Simulation summary

Ca2MnN3 (P-1), at 600 K
functional: DFT-r2SCAN
median free path (heat carriers): 7.2 nm
median speed (heat carriers): 3.6 km/s
median lifetime (heat carriers): 1.8 ps

BaSb2O6 (P-31m)
functional: DFT-r2SCAN
band gap's slope at 300 K: -1.15 meV/K
band gap's zero point shift: -564 meV
band gap's shift at 300 K: -770 meV
band gap's change from 0 to 300 K: -206 meV
mean electronic permittivity: 3.20